| crystal | system | theory | remark | Ea (relative to the adsorbed state) [eV] | ΔETS with reactants at infinite separation as reference [eV] | activation energy for the back reaction [eV] | overall energy barrier (largest rise from any state to a later one) [eV] |
|---|---|---|---|---|---|---|---|
| α-cristobalite SiO2(101) with 4.9 single silanols per nm² | reaction O-SiHMe(OEt)* + O3 → O-SiH(OEt)(OOOMe)* (oxidant's insertion; following O-H* + SiHMe(OEt)2 → O-SiHMe(OEt)* + EtOH; the grafted Si is bonded to one O of the surface), 1.63 nm² cell | RPBE//r2SCAN+rVV10 | not checked against measurements; a lower path may exist; one determinant describes ozone poorly | 0.82 | 1.04 | 3.07 | 1.04 |